According to HISS, the C_Si–H complex near the interface between SiO2 and the polar faces of 4H-SiC (3.8 Å deep in 4H-SiC, interface 2, C-face (000-1) 4H-SiC/SiO2) (remark: one site in one model; not checked against measurements) has an energy cost of removing the bound H as a free atom with EF at the conduction band edge of 4H-SiC of 2.58 eV.
At the HISS level, substitutional C on the O site plus added H near the a-SiO2/a-InGaZnO4 heterointerface (interface model 2) (3.4 Å deep in a-InGaZnO4, measured from interface 2) (remark: one site in one model; the defect moves or rebonds away from this site; an unsure charge correction; its depth differs with its charge; the passivant doesn't stay bonded at the defect; includes a wider rearrangement of the stack; not checked against measurements) shows an energy required to remove the H atom to a free neutral atom at fixed defect charge +5 of 3.70 eV.
At the DFT (r2SCAN) level, O on N's site with added H near the interface of Al2O3 on GaN(0001) (4.1 Å into the GaN from interface 1, the Ga face, (0001), of GaN against Al2O3) (remark: one site in one model; not checked against measurements) shows an energy required to remove the H atom to a free neutral atom at fixed defect charge +1 of -0.35 eV.
According to HISS, H-decorated O vacancy near the interface of amorphous ZrO2 on amorphous SiO2 (0.3 Å deep in a-ZrO2, measured from interface 1) (remark: one site in one model; a lower structure may be missing; the passivant doesn't stay bonded at the defect; includes a wider rearrangement of the stack; not checked against measurements) has an energy required to remove the H atom to a free neutral atom at fixed defect charge +2 of 0.78 eV, a detachment energy of hydrogen as a free atom when the Fermi level lies at the valence band edge of amorphous ZrO2 of 6.01 eV and a binding energy of H relative to a free H atom (positive if bound), Fermi level at midgap of amorphous ZrO2 of 3.08 eV.
At the r2SCAN+rVV10 level, an O dangling bond (backed by one Al and one H) with added H near the interface of amorphous Al2O3 on monolayer WSe2 (0.8 Å deep in a-Al2O3, measured from interface 2) (remark: one site in one model; a lower structure may be missing; not checked against measurements) shows a binding energy (positive if bound) relative to a free H atom, Fermi level at the VBM of monolayer WSe2 of 3.89 eV, a passivation energy relative to a free H atom (positive for binding), mid-gap Fermi level of monolayer WSe2 of 3.19 eV and a passivation energy relative to a free H atom (positive for binding), EF at the conduction-band edge of monolayer WSe2 of 2.48 eV.
According to HISS, the oxygen-vacancy–hydrogen complex near the interface of amorphous-Al2O3-capped monolayer MoS2 (1.5 Å deep in a-Al2O3, measured from interface 1) (remark: one site in one model; includes a wider rearrangement of the stack; a lower structure may be missing; the passivant doesn't stay bonded at the defect; an unsure charge correction; its depth differs with its charge; not checked against measurements) has a binding energy (positive if bound) relative to a free H atom, Fermi level at the VBM of monolayer MoS2 of 4.35 eV and a passivation energy relative to a free H atom (positive for binding), mid-gap Fermi level of monolayer MoS2 of 3.28 eV.
At the hybrid DFT (HSE06) level, C_O with added H near the a-Al2O3/a-InGaZnO4 interface (1.2 Å deep in a-InGaZnO4, measured from interface 1) (remark: one site in one model; a nearby site is lower; a lower state of another sort isn't counted; includes a wider rearrangement of the stack; an unsure charge correction; the passivant doesn't stay bonded at the defect; its depth differs with its charge; not checked against measurements) shows an energy required to remove the H atom to a free neutral atom at fixed defect charge +5 of 5.15 eV.
At the hybrid DFT (HSE06) level, P_Si + H near the Al2O3/Si(001) interface (top interface Al2O3/Si(001), no. 1, 3.2 Å on the Si side) (remark: one site in one model; includes a wider rearrangement of the stack; the passivant doesn't stay bonded at the defect; not checked against measurements) shows an energy gained on binding a free hydrogen atom when the Fermi level lies at the valence band maximum of silicon of 1.15 eV, a H detachment energy to a free atom (electron chemical potential at Si midgap, positive if bound) of 1.53 eV and a binding energy Eb with respect to a free H atom (EF at the Si CBM, Eb > 0 if bound) of 2.09 eV.
According to DFT (r2SCAN), C_O with added H near the a-Al2O3/a-InGa3Zn2O8 interface (1.8 Å deep in a-InGa3Zn2O8, measured from interface 1) (remark: one site in one model; includes a wider rearrangement of the stack; an unsure charge correction; not checked against measurements) has an energy required to remove the H atom to a free neutral atom at fixed defect charge +2 of 1.42 eV.
At the DFT (r2SCAN) level, N on O's site with added H near the interface of amorphous SiO2 on β-Ga2O3(-201) (3.1 Å into the β-Ga2O3 from interface 1) (remark: one site in one model; not checked against measurements) shows an energy required to remove the H atom to a free neutral atom at fixed defect charge 0 of 4.36 eV, a binding energy (positive if bound) relative to a free H atom (Fermi level at mid-gap of β-Ga2O3) of 3.78 eV and a binding energy (positive if bound) relative to a free H atom (Fermi level at the CBM of β-Ga2O3) of 2.27 eV.
At the hybrid DFT (HSE06) level, B_Si + H near the Si4O5N2/Si(001) interface (1.1 Å deep in Si, measured from interface 1) (remark: one site in one model; not checked against measurements) shows an energy required to remove the H atom to a free neutral atom at fixed defect charge 0 of 3.45 eV, an energy gained on binding a free hydrogen atom when the Fermi level lies at the valence band maximum of silicon of 2.66 eV, a H detachment energy to a free atom (electron chemical potential at Si midgap, positive if bound) of 3.22 eV and a binding energy Eb with respect to a free H atom (EF at the Si CBM, Eb > 0 if bound) of 2.77 eV.
At the HISS level, C on Ga's site with added H near the interface of Al2O3 on cation-terminated In0.5Ga0.5As(001) (2.9 Å from interface 1 into the In0.5Ga0.5As, whose upper (001) face is cation-terminated and abuts Al2O3) (remark: one site in one model; the defect moves or rebonds away from this site; not checked against measurements) shows an energy required to remove the H atom to a free neutral atom at fixed defect charge +2 of 3.67 eV.